With r2SCAN, we obtain for Hf2WVO8 [No. 65] (biaxial ε∥ = +2%, (100) plane) a net magnetization of 0.25 μB per atom.
Calculations on Fe2Co2Pt [No. 107] (cell parameters taken from Fe2Co2Ni) with LDA yield a net magnetization of 0.17 μB per atom.
Calculations on CuFeCoAu [No. 25] (biaxial ε∥ = +1.6%, (001) plane) with PBE yield a net magnetization of 1.16 μB per atom.
Calculations on ErCoAuB2 [I-4m2] with PBEsol yield a net magnetization of 0.53 μB per atom.